Computed values

Compound, Space group, Theory, Result
ZrTi3Se6, R-3, r2SCAN, minimum Ti–Se interatomic distance 2.60 Å; minimum Zr–Se interatomic distance 2.69 Å
CeTiSbO6, P312, r2SCAN+U, minimum Ti–O interatomic distance 1.97 Å; minimum Sb–O interatomic distance 1.98 Å; minimum Ce–O interatomic distance 2.44 Å
orthorhombic K2Li2SnTe4, Fmm2, r2SCAN+rVV10, minimum Li–Te interatomic distance 2.75 Å; minimum Sn–Te interatomic distance 2.76 Å; minimum K–Li interatomic distance 3.57 Å
rhombohedral Cs3Au3Bi2, R-3m, r2SCAN+rVV10, minimum Au–Bi interatomic distance 2.74 Å; shortest Cs–Cs distance 3.63 Å; minimum Cs–Au interatomic distance 3.82 Å
monoclinic La4Ni2Zn3, C2/m, r2SCAN, minimum Ni–Zn interatomic distance 2.58 Å; shortest Zn–Zn distance 2.62 Å; minimum La–Ni interatomic distance 2.76 Å
rhombohedral Rb4LiCe3Se8, R-3m, r2SCAN+rVV10, minimum Ce–Se interatomic distance 2.88 Å; minimum Li–Se interatomic distance 2.96 Å; minimum Rb–Se interatomic distance 3.40 Å
monoclinic NiAl, C2/m, r2SCAN, minimum Ni–Al interatomic distance 2.44 Å
monoclinic IrInH6, C2, r2SCAN+rVV10, minimum Ir–H interatomic distance 1.65 Å; minimum In–H interatomic distance 2.16 Å
SrMg3Rh, Pm-3m, r2SCAN, minimum Mg–Rh interatomic distance 2.52 Å; minimum Sr–Mg interatomic distance 3.57 Å
tetragonal BaRuZn2Ga, P4/mmm, r2SCAN, minimum Ru–Ga interatomic distance 2.39 Å; minimum Ru–Zn interatomic distance 2.45 Å; minimum Ba–Zn interatomic distance 3.42 Å
orthorhombic ordered SrMg0.5Zn0.5Au, Ibam, r2SCAN, minimum Au–Zn interatomic distance 2.72 Å; minimum Mg–Au interatomic distance 2.77 Å; minimum Sr–Au interatomic distance 3.23 Å
KAg5S3, P-62c, r2SCAN, minimum Ag–S interatomic distance 2.40 Å; minimum K–S interatomic distance 3.20 Å
orthorhombic Y3MgRhIr2Sn2, Amm2, r2SCAN, minimum Rh–Sn interatomic distance 2.71 Å; minimum Mg–Rh interatomic distance 2.77 Å; minimum Mg–Ir interatomic distance 2.80 Å; minimum Y–Rh interatomic distance 2.93 Å; minimum Y–Ir interatomic distance 2.95 Å
tetragonal La5SbS4, I4/mmm, r2SCAN+rVV10, minimum La–S interatomic distance 2.90 Å; minimum La–Sb interatomic distance 3.02 Å
SrFe2Al3, Cmcm, r2SCAN, minimum Fe–Al interatomic distance 2.52 Å; minimum Sr–Al interatomic distance 3.22 Å
orthorhombic La4SbP2, Cmcm, r2SCAN+rVV10, minimum La–P interatomic distance 2.88 Å; minimum La–Sb interatomic distance 3.20 Å
orthorhombic Pd2AgSe, Cmcm, r2SCAN, minimum Pd–Se interatomic distance 2.58 Å; minimum Pd–Ag interatomic distance 2.75 Å
orthorhombic Sc6Co5Al, Immm, r2SCAN, minimum Sc–Co interatomic distance 2.71 Å; minimum Sc–Al interatomic distance 2.85 Å
orthorhombic Rb2CrBr4Cl2, Cmme, r2SCAN+U+rVV10, minimum Cr–Cl interatomic distance 2.35 Å; minimum Cr–Br interatomic distance 2.47 Å; minimum Rb–Cl interatomic distance 3.39 Å
orthorhombic LaBi2IO8, Cmmm, r2SCAN, minimum I–O interatomic distance 1.85 Å; minimum Bi–O interatomic distance 2.22 Å; minimum La–O interatomic distance 2.39 Å
monoclinic Tl2HgNpCl8, P2/m, r2SCAN+U, minimum Hg–Cl interatomic distance 2.31 Å; minimum Np–Cl interatomic distance 2.62 Å; minimum Tl–Cl interatomic distance 3.09 Å
monoclinic CsRbCu2ZrSe4, P2, r2SCAN+rVV10, minimum Cu–Se interatomic distance 2.50 Å; minimum Zr–Se interatomic distance 2.53 Å; minimum Cs–Se interatomic distance 3.59 Å; minimum Rb–Se interatomic distance 3.60 Å
monoclinic RbNaLiBr3, C2/m, r2SCAN+rVV10, minimum Li–Br interatomic distance 2.46 Å; minimum Na–Br interatomic distance 2.91 Å; minimum Rb–Br interatomic distance 3.35 Å
Sr2CoN2, C2/m, r2SCAN, minimum Co–N interatomic distance 1.81 Å; minimum Sr–N interatomic distance 2.50 Å
orthorhombic Y2Ni5Pt5, Pmmm, r2SCAN, shortest Ni–Ni distance 2.49 Å; minimum Ni–Pt interatomic distance 2.55 Å; minimum Y–Pt interatomic distance 2.86 Å
K2NiF4-type Rb2ZnF4, -, r2SCAN, minimum Zn–F interatomic distance 2.01 Å; minimum Rb–F interatomic distance 2.83 Å
rhombohedral B6Sb, R-3m, r2SCAN, shortest B–B distance 1.72 Å; minimum B–Sb interatomic distance 2.17 Å
triclinic Co4NiRh, P-1, r2SCAN, shortest Co–Co distance 2.43 Å; minimum Co–Ni interatomic distance 2.50 Å; minimum Co–Rh interatomic distance 2.51 Å
Ba2AmOsO6, Fm-3m, r2SCAN, minimum Os–O interatomic distance 1.97 Å; minimum Am–O interatomic distance 2.26 Å; minimum Ba–O interatomic distance 3.00 Å
monoclinic CuMgSi2O6, C2/c, r2SCAN, minimum Si–O interatomic distance 1.58 Å; minimum Cu–O interatomic distance 1.93 Å; minimum Mg–O interatomic distance 1.96 Å
cubic As5Se8, F-43m, r2SCAN+rVV10, minimum As–Se interatomic distance 2.43 Å
rhombohedral Ba2Mg2Al15, R-3m, r2SCAN, shortest Al–Al distance 2.75 Å; shortest Mg–Mg distance 2.88 Å; minimum Ba–Mg interatomic distance 3.43 Å